First-principles data

- the gas-phase reaction CH3CH2OH + Si(OCH3)(OSiH3)3 → CH3OH + Si(OSiH3)3(OCH2CH3), second reactant: a molecular model of a methoxy group; surface modeled: silica: transition-state theory with Eckart tunneling on PW6B95-D3(BJ)//ωB97X-D3(BJ) (remark: not checked against measurements) log10 of the bimolecular rate constant in cm³/(molecule·s) at 100 °C (high-pressure limit) -27.3, log10 of the bimolecular rate constant in cm³/(molecule·s) at 200 °C (high-pressure limit) -25.1, log10 of the bimolecular rate constant in cm³/(molecule·s) at 300 °C (high-pressure limit) -23.7, log10 of the bimolecular rate constant in cm³/(molecule·s) at 400 °C (high-pressure limit) -22.6
- vapor-phase conversion of RhCl(CO) into RhH(CH3O)Cl(CO) via CH3OH oxidative addition: transition-state theory with Eckart tunneling on PW6B95-D3(BJ)//ωB97X-D3(BJ) (remark: the same calculation in ωB97M-V missed its lab check on rates; needs a change of spin, so may be far slower; may be far slower at low pressure) log10 of the singlet-channel high-pressure limiting rate coefficient in cm³ molecule⁻¹ s⁻¹ at 100 °C -19.8, log10 of the singlet-channel high-pressure limiting rate coefficient in cm³ molecule⁻¹ s⁻¹ at 200 °C -18.6, log10 of the singlet-channel high-pressure limiting rate coefficient in cm³ molecule⁻¹ s⁻¹ at 300 °C -17.8, log10 of the singlet-channel high-pressure limiting rate coefficient in cm³ molecule⁻¹ s⁻¹ at 400 °C -17.2
- the gas-phase oxidative addition MoCl4 + H2 → MoH2Cl4: transition-state theory with Eckart tunneling on ωB97M-V//ωB97X-D3(BJ) (remark: this method missed its lab check on rates; part of the path wasn't followed, so the barrier may be higher; needs a change of spin, so may be far slower; may be far slower at low pressure) log10 of the singlet-channel high-pressure limiting rate coefficient in cm³ molecule⁻¹ s⁻¹ at 100 °C -42.7, log10 of the singlet-channel high-pressure limiting rate coefficient in cm³ molecule⁻¹ s⁻¹ at 200 °C -36.2, log10 of the singlet-channel high-pressure limiting rate coefficient in cm³ molecule⁻¹ s⁻¹ at 300 °C -31.9, log10 of the singlet-channel high-pressure limiting rate coefficient in cm³ molecule⁻¹ s⁻¹ at 400 °C -28.9
- gas-phase reaction Si(OCH3)3(CH2CH2CH3) + SiH(OSiH3)3 → Si(OCH3)2(CH2CH2CH3)(Si(OSiH3)3) + CH3OH, second reactant: a molecular model of a hydride; surface modeled: silica: transition-state theory with Eckart tunneling on PBE0-D3(BJ)//ωB97X-D3(BJ) (remark: not checked against measurements) log10 of the bimolecular rate constant in cm³/(molecule·s) at 100 °C (high-pressure limit) -49.2, log10 of the bimolecular rate constant in cm³/(molecule·s) at 200 °C (high-pressure limit) -42.3, log10 of the bimolecular rate constant in cm³/(molecule·s) at 300 °C (high-pressure limit) -37.8, log10 of the bimolecular rate constant in cm³/(molecule·s) at 400 °C (high-pressure limit) -34.6